With an independent-particle absorption spectrum (r2SCAN, shifted to HSE06's gap), we obtain for ZrGe2O6 (Pbcn) a theoretical absorption onset relative to the band gap of 0.30 eV, a birefringence value (Δn) at λ = 589 nm of 0.050 and a refractive index n (λ = 589 nm) of 2.06. With r2SCAN+U, we obtain for spinel cobalt gallate (temperature: 300) a r2SCAN+U BTE 4ph share of heat-carrying phonon scattering at room temperature of 3.3 % and a r2SCAN+U BTE phonon MFP at 50% thermal conductivity accumulation at room temperature of 183.2 nm. Calculations on Ni3Pd4 (R-3m) with DFT-r2SCAN yield a max. atomic moment of 1.11 μ_B, a magnetisation μ0M of 0.00 T, an abs((N_↑ − N_↓)/(N_↑ + N_↓)) at EF of 0.00 % and a FM stabilisation energy against the most favourable competing order of -5 meV per magnetic atom. With DFT-r2SCAN, we obtain for Ca2PtGe3 (P6/mmm) a bulk modulus K of 70 GPa.